DFT results

We ran PBEsol on monoclinic Hf2Se3 (hafnium selenide) in C2/m, monoclinic and found that its energy of formation is -1.29 eV per atom. We ran PBEsol on CdHg3S2TeSe in Imm2 (Imm2 order with 50% unlike pairs) and found that its energy of formation is -0.24 eV per atom. We ran r²SCAN+rVV10 on monoclinic Si2H4O2SSe in Pc, monoclinic and found that its energy of formation is -0.50 eV per atom. When tetragonal AlZnSbO in P4/nmm, tetragonal is calculated with mBEEF (remark: doubtful: it includes the strain energy of another functional's geometry), the energy of formation is -0.99 eV per atom. When trigonal intermetallic In2CoAu3Sn3 in P3m1, trigonal is calculated with r²SCAN (remark: not the ground state), the energy of formation is -0.03 eV per atom. We ran LDA on monoclinic Sn3Ge5Se8 in Cm, monoclinic (Cm-type order, 75% pairs of dissimilar atoms) (remark: doubtful: it includes the strain energy of another functional's geometry) and found that its energy of formation is -0.31 eV per atom. When HfIr7 in Fm-3m is calculated with PBEsol, the energy of formation is -0.38 eV per atom. We ran HSE06 on tetragonal ScMnFe2C (scandium manganese iron carbide) in P4/mmm, tetragonal (remark: doubtful: it includes the strain energy of another functional's geometry) and found that its energy of formation is 0.19 eV per atom. We ran PBEsol on orthorhombic In2SnGeGa2S6 in Amm2, orthorhombic and found that its energy of formation is -0.40 eV per atom. When Rb2Na3Br5 in C2/m is calculated with rSCAN (remark: doubtful: it includes the strain energy of another functional's geometry), the energy of formation is -1.93 eV per atom. When monoclinic intermetallic TiMoPd4 in C2/m, monoclinic is calculated with r²SCAN, the energy of formation is -0.37 eV per atom. We ran HSE06 on Na2YSbTe4 in P2/m and found that its energy of formation is -1.03 eV per atom. When cubic BiAuF6 (bismuth gold fluoride) in Fm-3m, cubic is calculated with r²SCAN, the energy of formation is -1.72 eV per atom. We ran HSE06 on tetragonal intermetallic Ni4Cu5 in I4/mmm, tetragonal (remark: doubtful) and found that its energy of formation is 0.03 eV per atom. We ran PET-OMat-S (machine-learned potential) on tetragonal intermetallic Hf5Al3 in I4/mcm, tetragonal and found that its energy of formation is -0.29 eV per atom. We ran PET-OMAD-S (machine-learned potential) on tetragonal intermetallic SrPbBi2 in P4/mmm, tetragonal and found that its energy of formation is -0.50 eV per atom.